CoNi7Si2Ge2 [Pm], Ga substituting for Si (next to 10 Ni), 1 in 4 by HSE → D(E) averaged from about 0.4 eV below to about 0.4 eV above E_F 0.248 states/eV per atom
L12 Ni3Sn [Pm-3m], Ir substituting for Ni, 4.17% Ir by GGA-PBEsol → D(E) averaged from about 0.4 eV below to about 0.4 eV above E_F 0.885 states/eV per atom
tetragonal ScHf4Rh5 [P4/mmm], (1 0 1) surface, 6.3 Å film by HSE → calculated E_gap 0.00 eV
monoclinic RhAg2F8 [C2/m], (1 0 0) surface, 4.8 Å film by HISS (remark: doubtful: the cells may be in different spin or electronic states, so their differences needn't come from the stated change) → largest on-site spin moment 1.267 μ_B